Simulation summary

According to r2SCAN+rVV10, SiO₂(101)-supported Ir_4 (α-cristobalite phase, 2.4 –OSiMe3 and 2.4 –OH per nm² of surface) (lowest-energy 3D or upright configuration) (remark: may include a change of the surface itself; an atom lies within the surface) has a minimum Ir–Ir distance within the cluster of 2.45 Å, a closest contact with a surface H atom of 1.84 Å, a net atomic charge summed over the cluster, Bader method of -0.06 e, a Hirshfeld-partitioned net spin moment on the supported cluster of 0.1 μB and a cluster/support interaction energy with the isolated cluster kept at its adsorbed geometry (positive for attraction) of 3.32 eV.